1. TaRhAu2 (space group Pmma): r2SCAN interband part of Im ε(ω) at a photon energy of 0.5 eV 54, interband part of Im ε(ω) at a photon energy of 0.75 eV 42, interband part of Im ε(ω) at a photon energy of 1 eV 37, interband part of Im ε(ω) at a photon energy of 1.25 eV 38, interband part of Im ε(ω) at a photon energy of 1.5 eV 30, interband part of Im ε(ω) at a photon energy of 2 eV 21
2. ScPd2Zn10 (space group Fmmm): r2SCAN interband part of Im ε(ω) at a photon energy of 3 eV 17, interband part of Im ε(ω) at a photon energy of 5 eV 4.8
3. FeRhAu2 (space group P4mm): r2SCAN interband part of Im ε(ω) at a photon energy of 3 eV 12, interband part of Im ε(ω) at a photon energy of 5 eV 5.8
4. Sc3Ni4P4 (space group Immm): r2SCAN interband part of Im ε(ω) at a photon energy of 3 eV 13, interband part of Im ε(ω) at a photon energy of 5 eV 9.3